DFT results

Compound, Symmetry, System, Functional, Remark, Result
zirconium mononitride (ZrN), #225, "[1-10] shear on (110) at fixed hydrostatic p = 8 GPa, other σ_ij relaxed, σ and ε taken with respect to the unsheared state at p", DFT (r2SCAN), past the first instability in r2SCAN, Cauchy shear stress at 14% shear strain 29.2 GPa; Cauchy shear stress at 17.5% shear strain 31.3 GPa; Cauchy shear stress at 21% shear strain 31.6 GPa; Cauchy shear stress at 24.5% shear strain 30.8 GPa
nickel monoaluminide (NiAl), #221, "(110)[001] shear test under a steady hydrostatic tensile preload of 2 GPa, otherwise free to deform, stress and strain zeroed after preloading", DFT (PBEsol), past the first instability in r2SCAN, Cauchy shear stress at 21% shear strain 16.1 GPa; Cauchy shear stress at 24.5% shear strain 16.2 GPa; Cauchy shear stress at 28% shear strain 15.9 GPa
aluminum nitride (AlN), #186, "ordered alloy with Bi substituting for 1 of 8 N atoms, WZ structure, P3m1 Al8N7Bi cell, charge state q = 0, (10-10)[-12-10] shear loading, other σ_ij = 0", DFT (PBEsol), -, Cauchy shear stress at 1.4% shear strain 1.06 GPa; Cauchy shear stress at 3.5% shear strain 2.61 GPa; Cauchy shear stress at 7% shear strain 4.96 GPa; Cauchy shear stress at 10.5% shear strain 6.72 GPa; Cauchy shear stress at 14% shear strain 7.55 GPa; Cauchy shear stress at 17.5% shear strain 7.97 GPa
trinickel aluminide (Ni3Al), #221, "L1₂, (111) plane, [1-10] shear direction, other stresses zero", RPBE, -, Cauchy shear stress at 1.4% shear strain 0.82 GPa; Cauchy shear stress at 3.5% shear strain 1.99 GPa; Cauchy shear stress at 7% shear strain 3.64 GPa; Cauchy shear stress at 10.5% shear strain 4.63 GPa; Cauchy shear stress at 12.2% shear strain 4.78 GPa; Cauchy shear stress at 13.1% shear strain 4.80 GPa